{"compound": "FeAl₂B₂", "space_group": "P4/mbm", "system": "dilute-limit Co incorporation", "method": "GGA-PBEsol", "solution energy of Co on the Fe site [eV]": -1.21, "heat of solution of cobalt on the iron sublattice at the solubility limit [eV]": 0.15, "misfit volume of substitutional cobalt on the iron sublattice [Å^3]": 0.1}